Calculated properties

crystal, case, method, remark, ¹¹⁵In hyperfine tensor average (Axx + Ayy + Azz)/3 [MHz], weakest principal hyperfine coupling to the indium-115 nucleus [MHz], middle eigenvalue of the In-115 hyperfine matrix (ordered by magnitude) [MHz], principal ¹¹⁵In hyperfine coupling constant of greatest magnitude [MHz]
InGaZnO4 in the amorphous state, "In atom (neighbours O at 2.08, 2.09, 2.10, 2.20 and 2.32 Å; nearest metal In at 3.10 Å; 2.28 Å from the defect) at an O vacancy (charge +1; the missing O was bonded to 1 In, 2 Ga and 1 Zn; nearest metals Ga at 1.8 Å, Zn at 2.1 Å, In at 2.3 Å, Ga at 2.3 Å and Ga at 3.4 Å)", LAK on r2SCAN geometries, not checked against measurements; a learned potential made the glass; it may ionize in a larger cell; the isotropic part lacks core polarization; this form is never the stable one in HSE06, 356, 342, 343, 382